Computed values

Compound & Symmetry & System & Method & Result \\
\hline
Zn3HgW2O8 & P1, triclinic & +1.2% uniaxial strain along [001] & DFT (r2SCAN) & maximum first-shell Hg–neighbour separation r_max 2.430 angstrom; avg. transverse strain εT -0.286 % \\
HgSbP & Cm, monoclinic & -0.8% uniaxial strain along [010] & r2SCAN+D3(BJ) & maximum first-shell Hg–neighbour separation r_max 3.757 angstrom; avg. transverse strain εT 0.391 % \\
Cd2MgHg2ZnS6 & Cm & -3% biaxial strain in the (001) plane & DFT (r2SCAN) & maximum first-shell Hg–neighbour separation r_max 2.563 angstrom; strain perpendicular to the (001) plane 3.465 % \\
Cd2HgZnSe4 & Cm & +1.6% biaxial strain in the (001) plane & hybrid DFT (HSE06) & maximum first-shell Hg–neighbour separation r_max 2.687 angstrom; strain perpendicular to the (001) plane -1.842 % \\